First-principles data

reaction MoOCl4* + Si* → MoOCl3* + SiCl* on Mo/Si-terminated tetragonal MoSi2(110); harmonic transition-state theory on RPBE//rev-vdW-DF2 (remark: the barrier may be too low, as DFT didn't follow the whole path); log10 of the forward rate constant in s⁻¹ (200 °C, per site at unit coverages) 1.4; log10 of the forward rate constant in s⁻¹ (300 °C, per site at unit coverages) 3.3; log10 of the forward rate constant in s⁻¹ (400 °C, per site at unit coverages) 4.6; log10 of the backward rate constant in s⁻¹ (300 °C, per site at unit coverages) -1.8
reaction Sc(MeCp)2* → Sc(cyclo[C(CH2)CHCHCHCH])(MeCp)* + H* on Al/Sc-terminated Al3Sc(111); harmonic transition-state theory on r2SCAN+rVV10//rev-vdW-DF2 (remark: the same calculation in rev-vdW-DF2 missed its lab check on barriers); log10 of the forward rate constant in s⁻¹ (200 °C) 1.0; log10 of the forward rate constant in s⁻¹ (300 °C) 3.1; log10 of the forward rate constant in s⁻¹ (400 °C) 4.6; log10 of the backward rate constant in s⁻¹ (300 °C, per site at unit coverages) 2.8